r2SCAN meta-GGA predicts that an In atom (neighbours O at 2.04, 2.11, 2.16 and 2.51 Å; nearest metal Zn at 3.05 Å; 1.94 Å from the defect) with the most spin in its sphere at an O vacancy holding one H (charge 0; as H on metal; the missing O was bonded to 2 In and 1 Zn; nearest metals In at 1.8 Å, In at 1.9 Å, Zn at 2.2 Å, Zn at 2.5 Å and In at 3.5 Å) in low-density a-InGaZnO$_4$ model with ρ = 5.24 g·cm⁻³ (remark: not checked against measurements; a learned potential made the glass; this method's Ga and In couplings were 30 to 70% too small in two measured radicals; the isotropic part lacks core polarization; this form is never the stable one in HSE06) has a ¹¹⁵In isotropic hyperfine coupling constant of 2695 MHz, a weakest principal hyperfine coupling to the indium-115 nucleus of 2620 MHz, a middle eigenvalue of the In-115 hyperfine matrix (ordered by magnitude) of 2624 MHz and a ¹¹⁵In hyperfine coupling tensor principal component (largest in magnitude) of 2840 MHz.